Simulation summary

formula  system  functional  remark  adsorption energy before reaction (negative if bound) [eV]  reaction energy (from the separated reactants to the product) [eV]  reaction energy (from the separated reactants to the product, at the best site found) [eV]
low quartz SiO2(10-10) with 7.6 vicinal silanols per square nanometre  etch step (*O)2Si(OH)2 + H2O(g) → (*O)Si(OH)3 + *OH (H2O breaking the Si-O back bond; once the site has reacted with 1 H2O), supercell cross-section 1.31 nm²  r2SCAN+rVV10  not checked against measurements  -0.68  -0.05  -0.37